DFT results

ωB97M-V/SMD//B3LYP-D4 gives the second transition state in the aqueous cleavage of the Si-C bond of SiF3-CH2NH2 (a cluster model of a low-k film, as made or after a plasma) by acid hydrolysis with H3O⁺ (3 further explicit waters, etchant at 1 mol/L, associative path; at this point: Si-C breaks and H transfer) a WBI(Si–C_leaving) of 0.28, an IAO partial charge of the central Si of 1.98 e and an IAO charge on the leaving C of -0.58 e.
optB88-vdW//rev-vdW-DF2 predicts that atomic H adsorbed on Al-terminated RuAl(100) precovered with 22.3 O per nm² (1.07 nm² cell) (remark: the same calculation in rev-vdW-DF2 missed its lab check on clean surfaces; the surface itself rearranges; may include a further rebuilding of the surface) has a formation energy with H2(g) as the reference state of 0.04 eV.
rev-vdW-DF2 with spin-orbit coupling predicts that PtSSe stacked AbC AcB on a ZrS2 layer, its Se side down and S side up (Se-Pt-S) (sites labeled bottom to top, uppercase for anions and lowercase for cations, strained to the same lattice parameter) (remark: not checked against measurements) has a highest valence-band energy minus the top-side vacuum energy, at 0.41 of the way from the Γ point to the K point of -6.437 eV, a layer 1 character of the valence-band maximum (bottom layer = 1) of 1 %, a layer 2 character of the valence-band maximum (bottom layer = 1) of 99 %, an EC(M) − E_vac,top of -6.177 eV, a contribution of layer 1 from the bottom to the conduction band minimum of 99 % and a contribution of layer 2 from the bottom to the conduction band minimum of 1 %.
ωB97M-V//ωB97X-D3(BJ) gives the ligand-exchange pathway from WO2Cl2 + GeH4 to WH(O)2Cl + GeH3Cl in the gas phase a κ_Eck at 100 °C for the highest-lying TS of 1, a κ_Eck at 200 °C for the highest-lying TS of 1, a κ_Eck at 300 °C for the highest-lying TS of 1 and a κ_Eck at 400 °C for the highest-lying TS of 1.
RPBE on r2SCAN geometries gives the point defect Na_{Ta} in tantalum hemicarbide (Ta2C) in P-3m1, no. 164 (chemical potentials bounded by the elemental phases or spontaneous vacancy formation, competing compounds not considered) (remark: not checked against measurements) a solution energy of Na under Ta-rich conditions, relative to bulk Na of 4.62 eV and a solution energy of Na under C-rich conditions, relative to bulk Na of 3.63 eV.
rev-vdW-DF2 gives Al(CH3)3 adsorbed on Al/Rh-terminated RhAl(110) precovered with 5.9 Cl per nm² (1.01 nm² cell) (remark: this method missed its lab check on clean surfaces; the layer rearranges into a higher form than its reference, and a lower one may exist) an adsorption energy (negative values indicate binding) of -0.91 eV and an adsorption energy relative to that on the clean surface (positive = destabilized) of 0.56 eV.
DD-PBE0 on HSE06 geometries predicts that the S_{N}-Va_{Al} complex in wurtzite aluminum nitride in P6_3mc, no. 186 (charge +1, spin 3/2, about Cs symmetry, nucleus: Al with 4 N at 1.88 to 1.90 Å, 1.88 Å from the atom with the most spin) (remark: the ground state is unsure; the isotropic part lacks core polarization) has an isotropic hyperfine parameter a for ²⁷Al of -9.32 MHz and a ²⁷Al dipolar hyperfine coupling b (A∥ = a_iso + 2b) of 0.30 MHz.
DFT (r2SCAN) predicts that the recoil ejection of F from the surface of Si(110), with one H on each top Si atom, then modified (H replaced by F: 9.6 per nm²) (kick along the outward normal to the F atom, which has 1 F-Si bond to the surface and lies 0.05 Å below the highest atom, 1.25 nm² cell at 0 K) (remark: this method missed its lab check on differences between elements' cohesive energies) has an energy cost of removing a neutral fluorine atom with all atomic positions fixed of 5.64 eV.
DFT (r2SCAN) gives Zn2SnO4 (P4122) with 12.5% Ta substitution for Sn (1.5×10²¹ cm⁻³) (periodic charge-neutral doping, pristine r2SCAN lattice constants, SOC not included) (remark: the same calculation in HSE06 missed its lab check) a Fermi level relative to the valence band maximum of 3.446 eV, an absorption-edge blueshift of 1.435 eV, a m*_opt (electrons) of 0.517 m0 and an unscreened plasma frequency of 2.03 eV.
rev-vdW-DF2 gives the band of the antisymmetric Al-O stretch of O bonded to three Al and Mo (2 modes per cell) at the reacting site after the step MoCl5 → MoCl4* + Cl* on clean (0001) face of α-phase Al2O3 (supercell cross-section 1.4 nm²) (remark: such values missed their lab check in r2SCAN+rVV10; the product may have lower forms; less sure, as it couples to atoms that were held) an intensity-weighted mean harmonic frequency of 698 cm-1.
PBEsol on rescaled r2SCAN geometries predicts that an additional F atom in a-Ta4N (ensemble average over cells, no zero-point contribution) (remark: not checked against measurements; for H in metallic glasses such barriers are mostly above the measured ones; a learned potential made the glass) has an activation energy for permeation per atom relative to F2 gas of -0.93 eV.
r2SCAN+rVV10 predicts that a single adatom of Pb on a one-layer-thick MoTe2 sheet has a closest Te separation at the energetically most favourable adsorption site of 2.92 Å, an adatom height at the lowest-energy site, relative to the outermost atom of the clean surface of 2.84 Å, an atoms-in-molecules (AIM) charge at the lowest-energy site of 0.16 e and an absolute Hirshfeld spin moment of the adatom at its most stable site of 1.39 μ_B.
DFT (r2SCAN) gives the O_{N}-H_{i} complex in h-boron nitride (defect charge 0, lattice constants taken from experiment) (remark: such values missed their lab check, which had only other elements) a ΔEB(B 1s) w.r.t. perfect bulk (initial-state approx., 1 atom, 1.0 Å from defect center) of -0.34 eV, an initial-state contribution to the B 1s XPS binding-energy shift from the pristine crystal, averaged over 2 atoms 1.9 Å from the defect centre of 1.18 eV, a ΔEB(B 1s) w.r.t. perfect bulk (initial-state approx., 1 atom, 3.0 Å from defect center) of 0.00 eV, a ΔEB(B 1s) w.r.t. perfect bulk (initial-state approx., 1 atom, 3.5 Å from defect center) of 0.31 eV and an initial-state contribution to the B 1s XPS binding-energy shift from the pristine crystal, averaged over 2 atoms 3.6 Å from the defect centre of -0.05 eV.
HSE06 on r2SCAN+rVV10 geometries predicts that wurtzite GaN alloyed with Li and Ta at 16.7% and 16.7% of the cation sites, respectively (0 GPa, one Ga32Li8Ta8N48 quasirandom supercell, spatially uniform +P to −P switching through P6_3/mmc) has a calculated band-gap energy (at the transition state) of 0.96 eV.
ωB97M-V//ωB97X-D3(BJ) predicts that the gas-phase dissociation Mn(OH)(Me-amd)⁻ → Mn(Me-amd)⁻ + OH (Me-amd: N,N'-dimethylacetamidinato) (remark: not checked against measurements; spin-contaminated) has a fragmentation energy at 0 K of 4.14 eV.
LAK on r2SCAN geometries gives an O atom (bonded to 1 In, 1 Ga and 2 Zn; to 1 Ga and 3 Zn without the defect; 3.75 Å from the defect) at an O vacancy (charge +2; the missing O was bonded to 2 In and 1 Zn; nearest metals Zn at 2.1 Å, In at 2.4 Å, In at 2.8 Å, Zn at 3.1 Å and Zn at 3.1 Å) in amorphous indium gallium zinc oxide with an atomic ratio of In:Ga:Zn = 2:1:3 (remark: such values missed their lab check; a learned potential made the glass; includes a lasting rearrangement of the glass) a ¹⁷O quadrupolar coupling constant C_Q of -1.09 MHz.